First-principles data

LAK predicts that NbS4W (#187) (remark: doubtful: it includes the strain energy of another functional's geometry) has a heat of formation of -1.0 eV/atom. DFT (PBE) gives Re2S7SeW2 (#156) (remark: doubtful: it includes the strain energy of another functional's geometry) a heat of formation of -0.5 eV/atom. DFT (PBE) predicts that cubic Laves phase Co2Ta has a heat of formation of -0.2 eV/atom. SCAN gives CuGaBr4 (C2/m) (remark: doubtful: it includes the strain energy of another functional's geometry) a heat of formation of -0.7 eV/atom. PBE+U gives AgAlF6Fe (#102) a heat of formation of -2.8 eV/atom. PBE+U gives Cr3Nb5O21V (#8) a heat of formation of -2.6 eV/atom. DFT (PBE) predicts that Co4In9La11 (#65) has a heat of formation of -0.4 eV/atom. DFT (PBEsol) gives Se3W (#221) a heat of formation of 0.3 eV/atom. DFT (PBEsol) predicts that Al2In4P3Sb3 (#156) has a heat of formation of -0.1 eV/atom. r2SCAN meta-GGA predicts that C2PtRb2 (#164) has a heat of formation of -0.2 eV/atom. DFT (PBE) gives Li3Te4V (#221) (remark: doubtful: it includes the strain energy of another functional's geometry) a heat of formation of 0.0 eV/atom. MACE-MPA-0 (machine-learned potential) predicts that PbSiZn (#194) has a heat of formation of 0.5 eV/atom. r2SCAN meta-GGA predicts that Mo5B2Si (I4/mcm) has a heat of formation of -0.4 eV/atom. DFT (PBE) predicts that S4SiTi (#3) has a heat of formation of -0.7 eV/atom. DFT (PBEsol) predicts that GeHfO3 (#221) (remark: doubtful) has a heat of formation of -2.1 eV/atom. PW91 predicts that As2Ba (#191) has a heat of formation of -0.8 eV/atom. vdW-DF-C09 gives Al2SeTe (#160) a heat of formation of -0.5 eV/atom. DFT (PBE) predicts that AgCl3Li2 (#12) has a heat of formation of -1.4 eV/atom. PET-MAD-S 1.6 (machine-learned potential) predicts that CuKS4Y2 (#63) has a heat of formation of -2.0 eV/atom. DFT (PBEsol) predicts that CrN4Nb3 (#12) (remark: not the ground state) has a heat of formation of -1.0 eV/atom. DFT (PBEsol) predicts that AlLu2O6Sc (#87) has a heat of formation of -3.3 eV/atom. r2SCAN meta-GGA predicts that HgTe (#216) has a heat of formation of -0.2 eV/atom. As measured, it has a formation enthalpy of -33.9 kJ/mol (298 K). DFT (PBE) gives YMnGe (Pnma) a heat of formation of -0.5 eV/atom. DFT-LDA gives cubic spinel NiO4Rh2 (remark: not the ground state; doubtful: it includes the strain energy of another functional's geometry) a heat of formation of -1.0 eV/atom.